Simulation summary

intermetallic La₂Ni₉Zn [Cmmm] by DFT (r2SCAN) -> Drude plasma frequency 3.29 eV, root-mean-square Fermi velocity 2.89 ×10⁵ m/s, interconnect figure of merit ρλ 14.8 ×10⁻¹⁶ Ω m², minimum plasma energy ħω_p 3.23 eV, max. plasma freq. 3.35 eV, ρλ along the most favorable axis 14.2 ×10⁻¹⁶ Ω m²
Ti3NiZn2 [P4/mmm] by DFT (r2SCAN) -> Drude plasma frequency 2.80 eV, root-mean-square Fermi velocity 3.23 ×10⁵ m/s, interconnect figure of merit ρλ 21.3 ×10⁻¹⁶ Ω m², minimum plasma energy ħω_p 1.43 eV, max. plasma freq. 3.28 eV, ρλ along the most favorable axis 15.9 ×10⁻¹⁶ Ω m²
Pd5Pt2In2 [C2/m] by DFT (r2SCAN) -> Drude plasma frequency 5.32 eV, root-mean-square Fermi velocity 6.15 ×10⁵ m/s, interconnect figure of merit ρλ 11.3 ×10⁻¹⁶ Ω m², minimum plasma energy ħω_p 4.49 eV, max. plasma freq. 5.76 eV, ρλ along the most favorable axis 9.85 ×10⁻¹⁶ Ω m²
strontium zinc silicide Sr₃Zn₃Si [C2/m] by DFT (r2SCAN) -> Drude plasma frequency 2.62 eV, root-mean-square Fermi velocity 3.40 ×10⁵ m/s, interconnect figure of merit ρλ 27.0 ×10⁻¹⁶ Ω m², minimum plasma energy ħω_p 1.80 eV, max. plasma freq. 3.36 eV, ρλ along the most favorable axis 17.5 ×10⁻¹⁶ Ω m²
intermetallic Y₃NiSn₃ [C2/m] by DFT (r2SCAN) -> Drude plasma frequency 2.32 eV, root-mean-square Fermi velocity 3.21 ×10⁵ m/s, interconnect figure of merit ρλ 31.0 ×10⁻¹⁶ Ω m², minimum plasma energy ħω_p 2.06 eV, max. plasma freq. 2.55 eV, ρλ along the most favorable axis 25.1 ×10⁻¹⁶ Ω m²
strontium gold silicide Sr₂Au₆Si₃ [P6̄2m] by DFT (r2SCAN) -> Drude plasma frequency 4.13 eV, root-mean-square Fermi velocity 5.46 ×10⁵ m/s, interconnect figure of merit ρλ 18.0 ×10⁻¹⁶ Ω m², minimum plasma energy ħω_p 3.53 eV, max. plasma freq. 5.13 eV, ρλ along the most favorable axis 12.0 ×10⁻¹⁶ Ω m²
intermetallic FeNi₃Zn₂ [P4/mmm] by DFT (r2SCAN) -> Drude plasma frequency 4.80 eV, root-mean-square Fermi velocity 4.31 ×10⁵ m/s, interconnect figure of merit ρλ 10.6 ×10⁻¹⁶ Ω m², minimum plasma energy ħω_p 4.51 eV, max. plasma freq. 4.94 eV, ρλ along the most favorable axis 9.26 ×10⁻¹⁶ Ω m²
intermetallic Ag₂In₃Sn₄ [C2/m] by DFT (r2SCAN) -> Drude plasma frequency 6.32 eV, root-mean-square Fermi velocity 9.50 ×10⁵ m/s, interconnect figure of merit ρλ 12.3 ×10⁻¹⁶ Ω m², minimum plasma energy ħω_p 5.67 eV, max. plasma freq. 6.97 eV, ρλ along the most favorable axis 10.5 ×10⁻¹⁶ Ω m²
intermetallic Mn₃Pt₄Cu [Pmmm] by DFT (r2SCAN) -> Drude plasma frequency 4.42 eV, root-mean-square Fermi velocity 6.89 ×10⁵ m/s, interconnect figure of merit ρλ 18.3 ×10⁻¹⁶ Ω m², minimum plasma energy ħω_p 3.93 eV, max. plasma freq. 5.01 eV, ρλ along the most favorable axis 14.5 ×10⁻¹⁶ Ω m²
intermetallic Ca₈RuAg₂ [Cm] by DFT (r2SCAN) -> Drude plasma frequency 2.51 eV, root-mean-square Fermi velocity 3.53 ×10⁵ m/s, interconnect figure of merit ρλ 29.1 ×10⁻¹⁶ Ω m², minimum plasma energy ħω_p 2.22 eV, max. plasma freq. 2.67 eV, ρλ along the most favorable axis 24.6 ×10⁻¹⁶ Ω m²
Cu₂LaGeP [P4/nmm] by DFT (r2SCAN) -> Drude plasma frequency 3.10 eV, root-mean-square Fermi velocity 7.71 ×10⁵ m/s, interconnect figure of merit ρλ 44.5 ×10⁻¹⁶ Ω m², minimum plasma energy ħω_p 1.05 eV, max. plasma freq. 3.73 eV, ρλ along the most favorable axis 31.9 ×10⁻¹⁶ Ω m²
intermetallic Mg₆InBi [P4/mmm] by DFT (r2SCAN) -> Drude plasma frequency 6.69 eV, root-mean-square Fermi velocity 10.3 ×10⁵ m/s, interconnect figure of merit ρλ 11.8 ×10⁻¹⁶ Ω m², minimum plasma energy ħω_p 6.45 eV, max. plasma freq. 6.80 eV, ρλ along the most favorable axis 11.4 ×10⁻¹⁶ Ω m²